compound; space group; case; functional; remark; result
HgZn3Se2Te2; Pmm2, #25; +1% uniaxial strain along [100]; GGA-PBEsol; -; theoretical band gap 0.30 eV
MgCdZn2O4; P3m1, #156; -; HSE06@PBE; -; theoretical band gap 1.82 eV
NaLiTa2O6; R3, #146; -; GGA-PBE; -; "density 6.496 g/cm³; mean distance to the nearest neighbour 1.998 Å; lattice constant a 5.332 Å; lattice constant c 15.20 Å; mean distance from the Ta site to its first shell of neighbours 1.984 Å"
Cs4MnNi3F12; R-3m; -; r²SCAN; doubtful; electron effective mass 8.10 electron masses
YInAl2N4; R3m, #160; -; GGA-PBEsol; -; "density 5.985 g/cm³; mean distance to the nearest neighbour 2.184 Å; lattice constant a 3.140 Å; lattice constant c 30.59 Å; mean distance from the Al site to its 6 nearest neighbours 2.134 Å"
LiCrGeO4; Pnma; -; PBE+U; -; formation energy -2.28 eV per atom
Hf4AuAgAl6; C2/m, #12; -1% biaxial strain in the (001) plane; GGA-PBEsol; -; "energy relative to the unstrained cell 3.257 meV/atom; mean in-plane stress, positive in tension -3.006 GPa"
TiW; Pm-3m, #221; +2.4% uniaxial strain along [111]; GGA-PBE; -; theoretical band gap 0.00 eV
Na2CaOF2; P4/mmm; -; rSCAN; -; theoretical band gap 2.50 eV
FeSi-type RuSi; P213; -; LDA; -; volume 12.7 Å³ per atom
ScGe2SbTe5; P3m1, #156; +1.5% biaxial strain in the (0001) plane, other dimensions held; LDA; -; hole mass (harmonic mean over directions) 0.158 m_e
W2SeTe3; -; 2D form, +3% uniaxial strain in its plane, at right angles to a shortest lattice vector, other dimensions held; Stillinger-Weber (force field); without LO-TO splitting; highest zone-center phonon 322 cm⁻¹